[r²SCAN] Pd1 Zn7 (space group Fm3̄m, no. 225): mean atomic volume = 14 Å³ per atom
[r2SCAN+rVV10] C₁₂H₈FeN₄S₂ (space group C2/c, no. 15): mean atomic volume = 11 Å³ per atom
[r²SCAN] In9 Mg3 Sr1 (space group C2/m, no. 12): mean atomic volume = 26 Å³ per atom
[r2SCAN+U] Np2O2Cl5 (space group C2/m): mean atomic volume = 27 Å³ per atom